Calculated properties

- gas-phase dissociation ScH(OiPr)2 → Sc(OiPr)2 + H: r²SCAN-D4//ωB97X-D3(BJ) (remark: not checked against measurements) 0 K bond dissociation energy 2.94 eV
- (Ca, Sn)-codoped w-GaN with Ca on 4.17% and Sn on 4.17% of cation sites, stress-free, one quasi-random Ga44Ca2Sn2N48 cell: r²SCAN+rVV10 mass per unit volume 6.016 g/cm³, effective frequency of polar phonons polarised perpendicular to c 542 1/cm, effective polar phonon frequency along c 515 1/cm
- a-Si3N4 surface at coverages of 4.3 nm⁻² for NH2 and 4.3 nm⁻² for NH, etch step (*N)Si(OH)3 + H2O(g) → *NH + Si(OH)4(g) (H2O breaking the last Si-N back bond, with a neighbouring group of the surface as the proton's relay; once the site has reacted with 2 H2O), at the Si that starts bonded to O at 1.63, O at 1.64, O at 1.64 and N at 1.71 Å, whose 1.71 Å bond breaks, 1.16 nm² cell: r²SCAN+rVV10 (remark: its edge-sharing tetrahedra may be unusually reactive; one patch of a glass that a learned potential made; one site of one small amorphous model; the surface is metastable, as it has a lower form) new N-H bond length in the product, shorter of two 1.01 angstrom, product N-H bond length, longer of two newly formed bonds 1.01 angstrom
- Pca2₁ Hf0.25Zr0.75O2 with 6.25% Si on the cation sites, stress-free, one quasi-random Zr23Hf7Si2O64 cell, uniform polarization reversal with the polar and spacer layers swapping roles: r²SCAN+rVV10 (remark: a more distorted form of the stress-free polar phase is lower) mean anion–cation relative displacement 0.426 angstrom, effective charge per anion over the polarization reversal path -1.94 e
- amorphous In-Ga-Zn-O (In:Ga:Zn = 10:1:1), Ga atom (bonded to 4 O; 3.66 Å from the defect) at interstitial H (charge -1; as a hydroxyl; nearest metals In at 2.5 Å, In at 2.6 Å, In at 2.7 Å, In at 2.7 Å and In at 3.0 Å): r²SCAN (remark: not checked against measurements; a learned potential made the glass; it may ionize in a larger cell; metals trap two of the electrons, and in HSE06 such forms are almost never as stable as charge +1; includes a lasting rearrangement of the glass; without the cell's charged background, about 0.2 eV higher per unit of positive charge; with the core hole its sign may differ) Ga 1s binding energy shift without final-state effects, relative to the Ga average in the defect-free film 0.24 eV, Ga 1s binding energy shift in the initial-state approximation, relative to the same atom without the defect -0.15 eV
- subsurface interstitial N under the Al-terminated Al3Ti(110) surface, the most weakly bound atom of an adsorbed layer of 5.7 N atoms/nm² (4 per cell), with the others left on the surface, most stable site 2.15 to 5 Å deep: r²SCAN+rVV10 on rescaled rev-vdW-DF2 geometries (remark: the same calculation in rev-vdW-DF2 missed its lab check on pure metals) energy difference ΔE with respect to N at the surface adsorption site 0.43 eV
- perovskite CaTiO3 with 1 Zn for Ca in 8 formula units, stress-free, space group Pm, pseudocubic axes a ≤ b ≤ c: DFT-LDA (remark: not checked against measurements; the perovskite cell's tilts and polarity may come from its cation order) average inter-octahedral bond angle at the shared anions 151.2 °, greatest deviation of any interaxial angle from 90° 1.4 °
- gaseous TiEt4, name: tetraethyltitanium: ωB97X-D3(BJ) zero-point energy 6.941 eV
- 4H-carborundum, interstitial rhodium atom (Rh_i), 4H polytype, charge 0, spin 1/2, about C1 symmetry, nucleus: C with 3 Si at 1.77 to 1.97 Å and 1 Rh at 1.96 Å, with the most spin: HSE isotropic ¹³C hyperfine coupling constant 55.8 MHz, dipolar part of the ¹³C hyperfine interaction, (A∥ − A_iso)/2 39.2 MHz, spin density integrated over the atom's Voronoi cell 0.416 electrons, s-orbital spin population in the atom's PAW sphere 0.015 electrons, site-projected net spin of p character (PAW sphere) 0.218 electrons
- HfZrO4 (space group Pc), La on Hf's site next to interstitial H, polar orthorhombic phase, Hf and Zr in alternate (001) planes, charge -1, spin 1/2, about C1 symmetry, nucleus: O with 1 Hf at 2.10 Å, 2 Zr at 2.12 to 2.20 Å and 1 La at 2.50 Å, 2.2 Å from the atom with the most spin: HSE (remark: this charge is never the stable one) site-projected net spin of p character (PAW sphere) 0.017 electrons
- hydroxylated monoclinic HfO2(-111), with 2.3 terminal OH, 2.3 bridging OH and 2.3 H2O per nm², surface Hf atom (bonded to 7 O; 2.0 Å below the adsorbate-free surface's top heavy atom) beside intact adsorbed Hf(NEtMe)4, coverage 0.76 per nm²: r²SCAN+rVV10 (remark: at best metastable, as a reacted form is lower; a bond of the surface opens) shortest Hf–O bond length 2.05 angstrom, longest Hf–O bond length 2.30 angstrom
- hydroxylated α-cristobalite SiO2(101) (single silanols, 4.9 OH/nm²), band of the Si-O stretch of OH bonded to Hf and Si (one mode per cell) at the reacting site before the step O-HfCl3* + H2O → O-HfCl2(OH)* + HCl (earlier: HfCl4 binds at O-H and loses Cl as HCl), 1.6 nm² cell: rev-vdW-DF2 (remark: not checked against measurements; less sure, as it couples to atoms that were held) integrated IR absorption intensity per cell, polarised along the surface normal 33 km/mol